DFT results

Q: What does r²SCAN give for BaCuZn (P6_3/mmc)?
A: The interband ε2 at 3 eV is 5.0 and the interband ε2 at 5 eV is 2.2.

Q: What does r²SCAN give for Sc4In2CN (P-3m1)?
A: The interband ε2 at 3 eV is 8.4 and the interband ε2 at 5 eV is 8.5.